Computed values

Q: What does r²SCAN give for Rh4SnAs3 (Pm)?
A: The R at λ = 450 nm is 48 %, the R at λ = 550 nm is 51 %, the R at λ = 633 nm is 52 % and the R at λ = 650 nm is 52 %.